α-Al2O3, defect pair of a C atom occupying an Al lattice site and an Al vacancy (CAl–VAl), charge 0, spin 1, about C1 symmetry, nucleus: C with 3 O at 1.28 to 1.29 Å, part of the defect, 6.87 Å from the atom with the most spin | HSE06 hybrid DFT (remark: the ground state is unsure) | smallest-magnitude principal value of the ¹³C hyperfine tensor: -0.33 MHz | principal ¹³C hyperfine coupling constant of intermediate magnitude: -0.39 MHz | largest-magnitude principal value of the ¹³C hyperfine tensor: 0.73 MHz | core-polarization contribution to the ¹³C isotropic hyperfine coupling constant: 0.00 MHz
4H-SiC (P63mc), Be on Si's site next to Mg on Si's site, 4H polytype, charge -1, spin 1/2, on the hexagonal site of Si and the hexagonal site of Si, about C1 symmetry, nucleus: C with 4 Si at 1.88 to 1.91 Å, 2.89 Å from the atom with the most spin | HSE06 hybrid DFT (remark: may be spin-contaminated) | smallest-magnitude principal value of the ¹³C hyperfine tensor: 4.05 MHz | principal ¹³C hyperfine coupling constant of intermediate magnitude: 4.72 MHz | largest-magnitude principal value of the ¹³C hyperfine tensor: 33.2 MHz | core-polarization contribution to the ¹³C isotropic hyperfine coupling constant: -10.4 MHz
C (Fd-3m), Au on C's site, charge 0, spin 3/2, about Td symmetry, nucleus: C with 4 C at 1.54 to 1.56 Å, 2.96 Å from the atom with the most spin, mean of 12 alike | HSE06 hybrid DFT | smallest-magnitude principal value of the ¹³C hyperfine tensor: 3.33 MHz | principal ¹³C hyperfine coupling constant of intermediate magnitude: 4.38 MHz | largest-magnitude principal value of the ¹³C hyperfine tensor: 4.72 MHz | core-polarization contribution to the ¹³C isotropic hyperfine coupling constant: -0.67 MHz
zinc-blende GaAs, defect pair of a C atom occupying an As lattice site and an As vacancy (CAs–VAs), charge -1, spin 1/2, about C1 symmetry, nucleus: C with 4 Ga at 1.98 to 2.07 Å, part of the defect, 4.67 Å from the atom with the most spin | HSE06 hybrid DFT (remark: this charge is never the stable one) | smallest-magnitude principal value of the ¹³C hyperfine tensor: -0.20 MHz | principal ¹³C hyperfine coupling constant of intermediate magnitude: -0.26 MHz | largest-magnitude principal value of the ¹³C hyperfine tensor: 0.71 MHz | core-polarization contribution to the ¹³C isotropic hyperfine coupling constant: -0.19 MHz